crystal  system  functional  remark  voltage on the top electrode that makes both polarities equally stable (to first order) [V]
polar Pca2_1 Hf$_{0.5}$Zr$_{0.5}$O$_2$(001) slab between the O faces of two RuO$_2$(100) electrodes shorted together  8 cation planes thick, ordered alloy, rutile RuO2 strained to fit the film, abrupt single-domain model, polarization counted from cubic fluorite, with 1/2 O removed and 1/2 N added for each outermost cation at its top interface  r2SCAN+rVV10  not checked against measurements; an electrode reconstructed  -0.54